Q: What does DFT-r2SCAN give for Mg2H3(BH4) (C2, #5)?
A: The net magnetization is 0.00 μ_B/atom.

Q: What does r2SCAN+rVV10 give for RuCl2F2 (Pbam, #55)?
A: The net magnetization is 0.00 μ_B/atom.

Task: estimate the r2SCAN+rVV10 result for K2FeI4 (P21/m, #11).
Answer: net magnetization 0.00 μ_B/atom

Q: What does DFT-PBE give for MgNi2Si (Pmmn, #59)?
A: The net magnetization is 0.00 μ_B/atom.